Computed values

Bi2Se3/GeSe heterobilayer
functional: r2SCAN+rVV10 with HSE06 band edges
remark: unreliable, as it has next to no gap
electron barrier from the lower sheet into the upper: -2.210 eV